First-principles data

1. rearranged variant of OH/a-SiO₂ after 2.8 F-for-OH substitutions per nm², 1.45 nm² cell: r²SCAN+rVV10 (remark: one patch of a glass that a learned potential made) energy of the highest occupied electronic state in the slab's upper half, with the vacuum level at zero -8.70 eV, lowest unoccupied state in the upper half of the slab, referenced to the vacuum level -2.18 eV
2. H-terminated Si(100)-(2×1), one H per dimer atom, after substituting F for 0.8 H per nm², 1.18 nm² cell: r²SCAN+rVV10 (remark: this method missed its lab check on level shifts) energy of the highest occupied electronic state in the slab's upper half, with the vacuum level at zero -5.40 eV, lowest unoccupied state in the upper half of the slab, referenced to the vacuum level -3.98 eV
3. F-covered AlN(101̄0) at a coverage of 19.4 F atoms/nm², starting from the clean surface, 0.93 nm² cell: r²SCAN+rVV10 (remark: a rebuilt layer, which a real surface needn't reach) energy of the highest occupied electronic state in the slab's upper half, with the vacuum level at zero -7.02 eV, lowest unoccupied state in the upper half of the slab, referenced to the vacuum level -3.76 eV
4. a rearranged form of amorphous Ta2O5 with OH, after adsorbing 6.3 HF per nm², 1.27 nm² cell: r²SCAN+rVV10 (remark: a rebuilt layer, which a real surface needn't reach; one patch of a glass that a learned potential made) energy of the highest occupied electronic state in the slab's upper half, with the vacuum level at zero -8.24 eV, lowest unoccupied state in the upper half of the slab, referenced to the vacuum level -4.18 eV
5. amorphous HfO₂ with 6.7 OH/nm² after adsorption of 6.7 HCl/nm², 1.20 nm² cell: HSE06//r²SCAN+rVV10 (remark: a rebuilt layer, which a real surface needn't reach; one patch of a glass that a learned potential made) energy of the highest occupied electronic state in the slab's upper half, with the vacuum level at zero -8.14 eV, lowest unoccupied state in the upper half of the slab, referenced to the vacuum level -2.75 eV
6. a rearranged form of amorphous Al2O3 with OH, after adsorbing 5.4 HCl per nm², 1.11 nm² cell: HSE06//r²SCAN+rVV10 (remark: a rebuilt layer, which a real surface needn't reach; one patch of a glass that a learned potential made) energy of the highest occupied electronic state in the slab's upper half, with the vacuum level at zero -8.54 eV, lowest unoccupied state in the upper half of the slab, referenced to the vacuum level -2.34 eV
7. rearranged bare β-Ga₂O₃(010) after 2-for-1 replacement of oxygen by fluorine (5.1 O replaced per nm²), 1.37 nm² cell: r²SCAN+rVV10 (remark: a rebuilt layer, which a real surface needn't reach) energy of the highest occupied electronic state in the slab's upper half, with the vacuum level at zero -8.56 eV, lowest unoccupied state in the upper half of the slab, referenced to the vacuum level -4.37 eV
8. initially bare Si0.5Ge0.5(100), with buckled dimers (p(2×2)), after adsorbing 6.5 HCl per nm², 1.23 nm² cell: HSE06//r²SCAN+rVV10 (remark: a rebuilt layer, which a real surface needn't reach; one random arrangement of the alloy; r2SCAN+rVV10 missed its lab check on level shifts) energy of the highest occupied electronic state in the slab's upper half, with the vacuum level at zero -5.99 eV, lowest unoccupied state in the upper half of the slab, referenced to the vacuum level -3.98 eV